Calculated properties

Antimony diffusion via vacancies in nickel disilicide (NiSi2) in Fm-3m (on Si's site, paired with a vacancy of Si) was studied in r2SCAN (remark: not checked against measurements), where its Eb(solute–vacancy), with Eb > 0 for attraction equals 0.76 eV.

Within r2SCAN, barium fluoride (BaF2) in Fm-3m (fluorite-type structure, in shear on (001) along [110], other stresses relaxed) (remark: past the first instability in r2SCAN) is found to have an effective elastic constant of the slowest sound wave at shear strain γ = 24.5% of 5.0 GPa.

Within PBEsol, sigma-9 (221)[1-10] symmetric tilt grain boundary in bcc Mo containing Y (one solute atom per 0.89 nm²) (remark: the same calculation in r2SCAN missed its lab check) is found to have an energy change on moving the solute from a substitutional site in bulk Mo to the most stable segregation site of -2.38 eV.

OOH adsorbed on Rh(111) precovered with 6.0 Cl per nm² (1.01 nm² cell) was studied in rev-vdW-DF2 (remark: an adsorbed state may be short-lived), where its minimum adsorbate–surface O–Rh distance equals 2.07 Å, its O–O bond distance in the adsorbate equals 1.49 Å and its intra-adsorbate O–H bond length equals 1.00 Å.

The band of the O-H stretch of OH bonded to Si (2 modes per cell) at the reacting site after the step O-HfBr3* + H2O → O-HfBr2(OH)* + HBr (earlier: HfBr4 binds at O-H and loses Br as HBr) on α-cristobalite SiO2(101) with 4.9 single silanols per nm² (1.6 nm² cell) was studied in PBEsol (remark: not checked against measurements; the product may have lower forms), where its integrated IR absorption intensity per cell, polarised along the surface normal equals 5.8 km/mol.

Within r²SCAN with semicore states, an O atom (bonded to 3 In at 2.00 to 2.09 Å) in amorphous 4:1:1 indium-gallium-zinc oxide (defect-free, quenched sample 6) (remark: such values missed their lab check; a learned potential made the glass) is found to have an electric quadrupole coupling constant C_Q of the O-17 nucleus of 4.13 MHz.

A substitutional platinum impurity (PtGe) in germanium-I (at the measured lattice, charge +1, spin 1/2, about C3v symmetry, nucleus: Ge with 4 Ge at 2.45 Å, 7.97 Å from the atom with the most spin, mean of 3 alike) was studied in r²SCAN on HSE06 geometries (remark: sensitive to the k-mesh), where its Voronoi atomic spin population ρ equals 0.013 electrons.

Within LC-ωPBE-D3(BJ)/SMD//B3LYP-D4, H3PO4-facilitated water attack on cluster-modeled SiGe (Si(GeH3)3-OH) with Si-O bond rupture in an aqueous medium (3 further explicit waters, etchant at 1 mol/L, associative path) (remark: this method missed its lab check) is found to have a largest free energy barrier at 25 °C measured from the reactants or any preceding minimum of 73.5 kJ/mol and a log10 of the pseudo-first-order Eyring rate constant per bond in s⁻¹ at 25 °C and 1 mol/L etchant of -0.1.